DFT results

| crystal | case | theory | remark | result |
|---|---|---|---|---|
| GaAlAs₂ (P-4m2) with a substitutional Se concentration of 3.4×10²⁰/cm³ (1.56% of As lattice sites) | chemically ordered alloy, periodic neutral impurities, r2SCAN lattice of the undoped host, spin-orbit coupling neglected | LAK on r2SCAN geometries | not checked against measurements; the sampled k-points may miss some valleys | E_F − E_C 0.309 eV |
| non-crystalline Ga₂O₃ | Ga atom (with a share of the trapped electrons; neighbours O at 1.85, 1.89 and 1.97 Å; nearest metal Ga at 2.44 Å; 5.19 Å from the defect) at interstitial H (charge -1; as a hydroxyl; nearest metals Ga at 2.4 Å, Ga at 2.5 Å, Ga at 2.6 Å, Ga at 2.6 Å and Ga at 2.9 Å) | r²SCAN | not checked against measurements; a learned potential made the glass; metals trap two of the electrons; includes a lasting rearrangement of the glass; without the cell's charged background, about 0.2 eV higher per unit of positive charge; with the core hole its sign may differ | initial-state Ga 1s core-level binding energy shift relative to the Ga average in the defect-free film 0.59 eV; defect-induced initial-state shift in the Ga 1s binding energy of the same atom 0.17 eV |